Calculated properties

Within rev-vdW-DF2, a (110)-oriented NbC surface (space group F-43m, #216) (3.4 Å thick film) is found to have an electronic density of states near the Fermi level (within about 0.2 eV) of 1.063 states/eV per atom. Within PBE, a (001)-oriented PtNi2 surface (space group Immm, #71) (7.7 Å thick film) is found to have an electronic density of states near the Fermi level (within about 0.2 eV) of 1.658 states/eV per atom, a spin polarisation near the Fermi level of -72.79 % and a maximum spin magnetic moment on a single atom of 0.835 μB. Within rev-vdW-DF2, HfZrSe2Te2 (space group C2/m, #12) is found to have an electronic density of states near the Fermi level (within about 0.2 eV) of 0.151 states/eV per atom, a polycrystalline shear modulus in the Voigt-Reuss-Hill approximation of 20.52 GPa and a modulus of elasticity (Hill average) of 49.70 GPa. The (100) surface of Li2Sn5 (space group P4/mbm) (5.1 Å film) was studied in r2SCAN, where its electronic density of states near the Fermi level (within about 0.2 eV) equals 0.408 states/eV per atom. Within PW91, the (111) surface of Pd (space group Fm-3m) (6.8 Å film) is found to have an electronic density of states near the Fermi level (within about 0.2 eV) of 2.527 states/eV per atom. Within revPBE, TaRuCoAl (space group P4mm) is found to have an electronic density of states near the Fermi level (within about 0.2 eV) of 0.564 states/eV per atom and an average vF of 2.834 10⁵ m/s. Within PBEsol, a (110)-oriented Heusler MnNi2Al surface (6.1 Å thick film) is found to have an electronic density of states near the Fermi level (within about 0.2 eV) of 0.626 states/eV per atom, a spin polarisation near the Fermi level of -21.69 % and a maximum spin magnetic moment on a single atom of 3.556 μB. Within PBE, InGaNAs (space group R3m, #160) is found to have an electronic density of states near the Fermi level (within about 0.2 eV) of 0.107 states/eV per atom. Ni3Zn2Sn2 (space group C2/m, #12) was studied in LDA, where its electronic density of states near the Fermi level (within about 0.2 eV) equals 0.445 states/eV per atom. Within r²SCAN+D3(BJ), an ultrathin sheet of TiPtSe2Te2 (space group Pm, #6) (1-layer-thick film) is found to have an electronic density of states near the Fermi level (within about 0.2 eV) of 0.258 states/eV per atom. Within LDA, an ultrathin sheet of HfSTe (space group P3m1, #156) (2L) is found to have an electronic density of states near the Fermi level (within about 0.2 eV) of 0.217 states/eV per atom. a (001)-oriented tetragonal WSi2 surface (3.9 Å thick film) was studied in WC, where its electronic density of states near the Fermi level (within about 0.2 eV) equals 1.146 states/eV per atom.